crystal; space group; case; method; volume [Å3/atom]
MgSnSSe; R3m; -; PBEsol; 22.2
Si2GeO6; No. 21; pressurized to 5 GPa; PET-OMAD-S (machine-learned potential); 14.0
PtCuAl2; Cm; -; PBE; 14.4
SnHfO4; No. 113; -; PBE; 12.7